{"formula": "Cd5SSe4", "sg": "R3m", "case": "+3% biaxial strain in the (001) plane, other dimensions held", "xc": "Stillinger-Weber (force field)", "energy relative to the unstrained cell [meV/atom]": 19.57, "mean in-plane stress, positive in tension [GPa]": 3.659}
{"formula": "Mo3SSe3Te2", "case": "atomically thin sheet, biaxially strained in plane by -0.5%", "xc": "PBEsol", "energy relative to the unstrained cell [meV/atom]": 0.769, "mean in-plane stress, positive in tension [N/m]": -0.675}
{"formula": "Ba2HfPbO6", "sg": "#123", "case": "+3% (001) biaxial strain, out-of-plane dimension fixed", "xc": "PET-MAD-S 1.6+D3(BJ) (machine-learned potential)", "energy relative to the unstrained cell [meV/atom]": 27.65, "mean in-plane stress, positive in tension [GPa]": 9.042}
{"formula": "Cu3S2Se", "sg": "#187", "case": "+1.2% uniaxial strain parallel to [0001]", "xc": "SevenNet-l3i5 (machine-learned potential)", "energy relative to the unstrained cell [meV/atom]": 1.024, "uniaxial stress, positive in tension [GPa]": 1.506}
{"formula": "2H-tin disulfide", "case": "biaxial ε_∥ = -1.2%, (0001) plane", "xc": "PET-OMat-S+D3(BJ) (machine-learned potential)", "energy relative to the unstrained cell [meV/atom]": 3.459, "mean in-plane stress, positive in tension [GPa]": -2.085}
{"formula": "cubic silver(I) oxide", "sg": "#224", "case": "biaxial ε_∥ = -2.4%, (001) plane", "xc": "PBE+D3(BJ)", "energy relative to the unstrained cell [meV/atom]": 0.131, "mean in-plane stress, positive in tension [GPa]": -0.074}
{"formula": "2H-silicon carbide", "sg": "#186", "case": "biaxial ε_∥ = -1.5%, (0001) plane", "xc": "CHGNet 0.3.0 (machine-learned potential)", "energy relative to the unstrained cell [meV/atom]": 4.956, "mean in-plane stress, positive in tension [GPa]": -6.128}
{"formula": "Mn3Ni3Sn2", "sg": "#6", "case": "+1.2% uniaxial strain parallel to [100]", "xc": "MACE-MPA-0 (machine-learned potential)", "energy relative to the unstrained cell [meV/atom]": 0.787, "uniaxial stress, positive in tension [GPa]": 1.422}
{"formula": "HfSnGe4Si2O16", "sg": "#8", "case": "biaxial ε_∥ = -2%, (100) plane", "xc": "r2SCAN", "energy relative to the unstrained cell [meV/atom]": 14.31, "mean in-plane stress, positive in tension [GPa]": -11.40}
{"formula": "KFeCl3", "sg": "Pnma", "case": "+1.5% biaxial strain in the (010) plane, other dimensions held", "xc": "MACE-MPA-0 (machine-learned potential)", "energy relative to the unstrained cell [meV/atom]": 1.640, "mean in-plane stress, positive in tension [GPa]": 0.682}
{"formula": "CoCu", "sg": "#12", "case": "-1.6% uniaxial strain parallel to [100]", "xc": "PET-OMat-S (machine-learned potential)", "energy relative to the unstrained cell [meV/atom]": 1.417, "uniaxial stress, positive in tension [GPa]": -2.244}
{"formula": "In3GaAl2N6", "sg": "#8", "case": "biaxial ε_∥ = +2%, (100) plane", "xc": "MACE-MPA-0 (machine-learned potential)", "energy relative to the unstrained cell [meV/atom]": 7.711, "mean in-plane stress, positive in tension [GPa]": 4.527}
{"formula": "SrCaSi", "sg": "#62", "case": "biaxial ε_∥ = +2%, (001) plane", "xc": "PET-MAD-S 1.6 (machine-learned potential)", "energy relative to the unstrained cell [meV/atom]": 5.073, "mean in-plane stress, positive in tension [GPa]": 1.303}
{"formula": "fluorite-type nickel disilicide", "case": "+2.4% uniaxial strain parallel to [001]", "xc": "PET-OMat-S (machine-learned potential)", "energy relative to the unstrained cell [meV/atom]": 1.835, "uniaxial stress, positive in tension [GPa]": 1.828}
{"formula": "HfZr3CN3", "sg": "R3m", "case": "+1% uniaxial strain along [1-100]", "xc": "PET-OMat-S (machine-learned potential)", "energy relative to the unstrained cell [meV/atom]": 1.232, "uniaxial stress, positive in tension [GPa]": 3.266}
{"formula": "GeSiAs2O", "sg": "#9", "case": "biaxial ε_∥ = -1.2%, (100) plane", "xc": "PET-MAD-S 1.6 (machine-learned potential)", "energy relative to the unstrained cell [meV/atom]": 1.086, "mean in-plane stress, positive in tension [GPa]": -0.683}
{"formula": "LAO", "sg": "#140", "case": "+1.5% uniaxial strain parallel to [001]", "xc": "PET-MAD-S 1.6 (machine-learned potential)", "energy relative to the unstrained cell [meV/atom]": 1.816, "uniaxial stress, positive in tension [GPa]": 3.472}
{"formula": "antiperovskite Ca3PbO", "sg": "Pm-3m", "case": "+2% uniaxial strain along [110]", "xc": "r2SCAN", "energy relative to the unstrained cell [meV/atom]": 3.042, "uniaxial stress, positive in tension [GPa]": 2.252}
{"formula": "Mg5Zn2O7", "sg": "#166", "case": "-2.25% uniaxial strain parallel to [11-20]", "xc": "CHGNet 0.3.0 (machine-learned potential)", "energy relative to the unstrained cell [meV/atom]": 2.938, "uniaxial stress, positive in tension [GPa]": -4.491}
{"formula": "LiInSn2O6", "sg": "#25", "case": "biaxial ε_∥ = -1.5%, (001) plane", "xc": "PBEsol", "energy relative to the unstrained cell [meV/atom]": 4.685, "mean in-plane stress, positive in tension [GPa]": -3.458}
{"formula": "K4BePAs", "sg": "#160", "case": "shear strain of +1.12% between the [1-100] and [0001] directions", "xc": "PET-MAD-S 1.6 (machine-learned potential)", "energy relative to the unstrained cell [meV/atom]": 0.064, "shear stress [GPa]": 0.054}
{"formula": "NiFe", "sg": "#12", "case": "-0.8% uniaxial strain parallel to [001]", "xc": "PET-OMat-S (machine-learned potential)", "energy relative to the unstrained cell [meV/atom]": 0.543, "uniaxial stress, positive in tension [GPa]": -1.887}
{"formula": "Pt2Mo-type VNi2", "case": "+4.5% uniaxial strain parallel to [100]", "xc": "MEAM (force field)", "energy relative to the unstrained cell [meV/atom]": 13.34, "uniaxial stress, positive in tension [GPa]": 7.637}
{"formula": "SnPb2S3", "sg": "#139", "case": "-1.5% uniaxial strain parallel to [001]", "xc": "PET-OMAD-S (machine-learned potential)", "energy relative to the unstrained cell [meV/atom]": 2.589, "uniaxial stress, positive in tension [GPa]": -2.272}